We ran HSE06 hybrid DFT on AsBaRh2 (R-3m) and found that its Debye characteristic temperature from elastic data is 210.8 K.
When Cu2Ge3O8 (C2/m) is calculated with PET-OMat-S (machine-learned potential) (remark: not the ground state), the Debye characteristic temperature from elastic data is 506.2 K.